Calculated properties

orthorhombic lead(II) titanate (Amm2)
functional: r2SCAN+rVV10
density: 8.12 g/cm³
energy above competing phases: -36 meV/atom
cohesive energy: 5.91 eV/atom
measured: PbTiO3 (P4mm): density = 7.78 g/cm³ (ceramic)

orthorhombic La3Pd4Ga4 intermetallic (Immm)
functional: r2SCAN
density: 7.86 g/cm³
energy above competing phases: 17 meV/atom
cohesive energy: 4.46 eV/atom
states at Fermi level: 0.69 per eV per atom

Li32RuTa31O64 (Amm2)
functional: r2SCAN
density: 9.50 g/cm³
energy above competing phases: 40 meV/atom
cohesive energy: 6.34 eV/atom

tetragonal Sc2CuSb4 (scandium copper antimonide) (P-4m2)
functional: r2SCAN+rVV10
density: 6.66 g/cm³
energy above competing phases: 59 meV/atom
cohesive energy: 3.98 eV/atom
states at Fermi level: 0.37 per eV per atom